First-principles data

Within r2SCAN+rVV10, the (110) facet of L21 ScAu2In is found to have an electron work function of 4.29 eV. Within r2SCAN+rVV10, the (10-12) facet of Zr2AlN MAX phase is found to have an electron work function of 3.48 eV.